adsorbate-free Mo (110) facet, Cl atom (bonded to Si, and to Mo of the surface) of intact adsorbed SiMe3Cl, surface coverage 0.89 nm⁻² by r2SCAN on r2SCAN+rVV10 geometries (remark: at best metastable, as a reacted form is lower) → Bader atomic charge q(Cl) in the electronic ground state -0.79 e, Bader charge on core-ionised Cl, counting the hole's positive charge -0.15 e, increase in the adsorbate's Bader electron population with the core hole (an overestimate of the charge transfer) 0.36
β-Si3N4(0001) (6.0 NH2/nm², 6.0 NH/nm²), Cl atom (in Cl5Si2; bonded to Si; one of 5 alike) of the adsorbed product of the step N-H* + Si2Cl6 → N-Si(SiCl3)Cl2* + HCl (SiCl3 = trichlorosilyl), surface coverage 0.67 nm⁻² by r2SCAN on r2SCAN+rVV10 geometries (remark: the product may have lower forms) → Bader atomic charge q(Cl) in the electronic ground state -0.73 e, Bader charge on core-ionised Cl, counting the hole's positive charge 0.03 e, increase in the adsorbate's Bader electron population with the core hole (an overestimate of the charge transfer) 0.13, spread of initial-state Cl 2p3/2 binding-energy shifts over like sites (maximum minus minimum) 0.43 eV
clean (100) surface of silicon with p(2×2) ordering of buckled dimers, Cl atom (bonded to B; one of 3 alike) of intact adsorbed BCl3, surface coverage 0.85 nm⁻² by r2SCAN on r2SCAN+rVV10 geometries (remark: at best metastable, as a reacted form is lower) → Bader atomic charge q(Cl) in the electronic ground state -0.70 e, Bader charge on core-ionised Cl, counting the hole's positive charge 0.01 e, increase in the adsorbate's Bader electron population with the core hole (an overestimate of the charge transfer) 0.43, spread of initial-state Cl 2p3/2 binding-energy shifts over like sites (maximum minus minimum) 0.17 eV
adsorbate-free Al (111) facet, Cl atom (bonded to Hf, and to Al of the surface; one of 2 alike) of intact adsorbed HfCl4, surface coverage 0.91 nm⁻² by r2SCAN on r2SCAN+rVV10 geometries → Bader atomic charge q(Cl) in the electronic ground state -0.79 e, Bader charge on core-ionised Cl, counting the hole's positive charge -0.12 e, increase in the adsorbate's Bader electron population with the core hole (an overestimate of the charge transfer) 0.55